Calculated properties

HgCd2Se2S in Cmc21, (310) surface by r²SCAN+rVV10 -> E_surf 0.40 J/m^2
Sn2CdMgP4 in I-4, (1 1 0) face by r2SCAN meta-GGA -> E_surf 0.75 J/m^2
ZrNi3Ga2 in P6/mmm by r2SCAN meta-GGA -> E_f -0.44 eV per atom
Bi2SnCd in I-42d by r²SCAN+rVV10 -> bulk modulus B0 36 GPa
Pd5AlSe2 in I4/mmm by r2SCAN meta-GGA -> bulk modulus B0 40 GPa
BiLaSe3 in Cmcm by r²SCAN+rVV10 -> V/N 28.4 Å3/atom
chalcopyrite SnBeAs2 by HSE06 hybrid DFT -> lattice thermal conductivity along the most conductive direction at 300 K from the Boltzmann transport equation with HSE06 28.23 W/(m K)
Ti3GeO8 in C222 by G0W0 from r²SCAN (with r²SCAN's spin-orbit coupling added) -> smallest direct bandgap in single-shot GW (G₀W₀) with spin–orbit effects 4.21 eV, calculated Eg,dir − Eg (G0W0+SOC) 0.03 eV
RhRu8 in I4/mmm by r2SCAN meta-GGA -> calculated density 12.40 g/cm3, energy relative to competing phases 101 meV atom⁻¹, cohesive energy 6.10 eV per atom, total density of states (TDOS) at EF 1.11 per eV per atom
tantalum monoboride in Cmcm, (0 1 0) face by r2SCAN meta-GGA -> E_surf 3.39 J/m^2
PbHgNa2 in Cmcm by r²SCAN+rVV10 -> calculated density 6.76 g/cm3, energy relative to competing phases 23 meV atom⁻¹, cohesive energy 1.75 eV per atom, total density of states (TDOS) at EF 0.24 per eV per atom
rutile-type zinc fluoride by r²SCAN0, of the electrons alone, at long wavelengths -> n_max − n_min 0.029, index of refraction (n) 1.496 [lab value: refractive index = 1.497 (rutile, single crystal)]
CdBeSi2Sb4 in I-4 by r2SCAN meta-GGA -> bulk modulus B0 56 GPa
rutile tin dioxide by QSGW -> calculated band gap Eg 4.72 eV [lab value: band gap = 3.6 eV (n-type)]
W7Ti in Im-3m by Meep, on r²SCAN -> dense-line contrast of the mask 90.2 %, two-pitch best-focus delta of the mask 11.4 nm
NiCo in R-3m by r²SCAN+DMFT at 600 K with a fixed double counting -> visible light transmittance of a 10 nm metal film (DMFT) 25 %, band gap in the paramagnetic state (DMFT optics) 0.0 eV, ratio of DMFT to DFT optical spectral weight up to 0.5 eV 71 %, DMFT-calculated linear absorption coefficient for 5000 nm light 54.6 per μm, reflectivity at 5000 nm (DMFT) 93 %, flat-surface solar absorptivity calculated by DMFT 26.6 %